Simulation summary

Calculations on the gas-phase dissociative electron attachment e⁻ + CF3C≡CH → CF3⁻ + C2H (parent molecule: 3,3,3-trifluoropropyne) with ωB97M-V//ωB97X-D3(BJ) (remark: not checked against measurements) yield a thermochemical threshold energy at 0 K of 3.69 eV.

Calculations on gaseous RuOCl4 (name: tetrachlorooxoruthenium) with ωB97M-V//ωB97X-D3(BJ) (remark: not checked against measurements) yield a vertical ionization energy of 10.88 eV, an adiabatic ionization energy (the cation is rearranged) of 10.09 eV and an adiabatic electron affinity of 4.71 eV.